Computed values

tetragonal ZrTiLiIn (No. 99) by LDA (remark: doubtful) -> mean Fermi velocity 2.190 10⁵ m/s